Calculated properties

Compound & Symmetry & Case & Theory & Result & experiment \\
\hline
HfTi2Fe & P4/mmm & - & DFT (LDA) & E_form -0.22 eV atom⁻¹ & - \\
In3Ga3WO12 & R3 & ε_biax = +2% in the (0001) plane & r²SCAN+rVV10 & energy relative to the unstrained structure 4.846 meV/atom; average of the two in-plane principal stresses (tension taken as positive) 3.657 GPa & - \\
TaZr2CGe2 & P3m1 & - & PET-OMAD-S (machine-learned potential) & E_form 0.13 eV atom⁻¹ & - \\
diamond-cubic germanium & - & - & Tersoff (force field) & bulk modulus B_0 76 GPa & bulk modulus = 75 GPa (4-coordinated) \\